beryllium telluride BeTe (Fm-3m) | PET-OMAD-S (machine-learned potential) | total energy per atom referenced to the zinc-blende (B3) structure 428.3 meV per atom